antipolar Pbca ZrO2 (100) slab in vacuum (6 cation layers), NH3 adsorbed on both surfaces at 2 per 27 Å² each, indexed to lattice parameters 10.1, 5.3 and 5.1 Å by r²SCAN+rVV10 (remark: not checked against measurements) → distance between cation planes 1 and 2, counting inward from the surface (average of top and bottom faces) 2.292 Å, distance between cation planes 2 and 3, counting inward from the surface (average of top and bottom faces) 2.711 Å, distance between cation planes 3 and 4, counting inward from the surface (average of top and bottom faces) 2.322 Å
diamond cubic silicon, nearest-neighbor Ge_Si–v_Si pair, charge -1, spin 3/2, about C3v symmetry, nucleus: Si with 4 Si at 2.36 to 2.37 Å, 2.36 Å from the atom with the most spin, mean of 6 alike by HSE (remark: the ground state is unsure) → N↑ − N↓ in the atom's Voronoi cell 0.041 electrons, integrated s spin density inside the atomic PAW sphere 0.001 electrons, p-orbital spin population in the atom's PAW sphere 0.009 electrons, d-orbital spin population in the atom's PAW sphere 0.004 electrons
fcc copper (111) junction containing 12 fluorine atoms per square nanometre at the interface, written bottom/top, close-packed rows ∥, the two leads aligned with each other by PBEsol + Landauer transport (remark: the same calculation in r2SCAN missed its lab check on sharp joins of pure metals; an idealized interface) → area-normalized resistance 5.75 fΩ m², mean electron reflectance 86.5 %, area-normalised Landauer conductance, G/A 0.1505 ×10¹⁵ S/m²
SrPb3 (Pm-3m), r2SCAN structure by r²SCAN+SOC + Boltzmann transport with a constant mean free path (remark: the same calculation in r2SCAN missed its lab check; the lattice has imaginary phonons at 295 K in one or more functionals) → ordinary Hall effect (OHE) coefficient at 295 K (weak field, negative for electrons) -20.4 ×10⁻¹⁰ m³/C
CH3N* → CH3* + N* on the Si-terminated C54-TiSi2(111) surface by rev-vdW-DF2 (remark: this method missed its lab check) → transition-state energy relative to the adsorbed reactant 1.53 eV
Y2Ru3Ge5 (No. 72), r2SCAN cell and atomic positions, with b > a > c by HSE06 + Boltzmann transport with a constant mean free path (remark: the same calculation in r2SCAN missed its lab check; this method found a gap on its coarse mesh, which may be false; the mean Hall coefficient's sign depends on the scattering that is assumed; so anisotropic that a polycrystal's value can lie far from the mean) → single-band carrier concentration at 295 K from the absolute value of the mean R_H 0.364 ×10²² cm⁻³, μ_Hall/ℓ (T = 295 K, MFP ℓ in nm) 2.02 cm²/(V s)
boron nitride (No. 216), under [100] uniaxial tensile stress by r²SCAN → true tensile stress σ at ε = 15% 105.9 GPa, true tensile stress σ at ε = 17.5% 120.3 GPa, true tensile stress σ at ε = 20% 133.3 GPa, true tensile stress σ at ε = 22.5% 145.0 GPa, true tensile stress σ at ε = 25% 155.1 GPa
GaCl3 on amorphous HfO2 with 6.7 OH/nm², intact molecule, surface coverage 0.84 nm^-2 by r²SCAN+rVV10 (remark: one small patch, and a learned potential made the glass; a bond of the surface opens) → shortest Cl_ads–Hf_surf bond distance 3.05 Å, shortest Ga_ads–O_surf bond distance 1.84 Å, minimum H-bond length, surface O-H···Cl (H···acceptor distance) 2.14 Å, largest Ga-Cl bond length change upon adsorption 0.114 Å